{"formula": "Sr2YAgS4", "sg": "P2/m", "xc": "DFT-r2SCAN", "remark": "without LO-TO splitting", "top zone-centre optical mode [cm⁻¹]": 285}
{"formula": "Pt3TeSSe4", "sg": "P3m1", "case": "(0001) plane strained biaxially by +1%", "xc": "rVV10", "remark": "without LO-TO splitting", "top zone-centre optical mode [cm⁻¹]": 265}
{"formula": "yellow mercuric iodide", "sg": "Cmc21", "case": "P = 1 GPa", "xc": "rVV10", "remark": "without LO-TO splitting", "top zone-centre optical mode [cm⁻¹]": 172, "experimental value": "HgI2 (red, P42/nmc) at ambient pressure: highest zone-centre phonon = 144 cm⁻¹ (single crystal, B1g mode; some weaker modes not observed, Raman)"}
{"formula": "ZrSnO4", "sg": "Cmmm", "case": "P = 2 GPa", "xc": "DFT (LDA)", "remark": "without LO-TO splitting", "top zone-centre optical mode [cm⁻¹]": 771}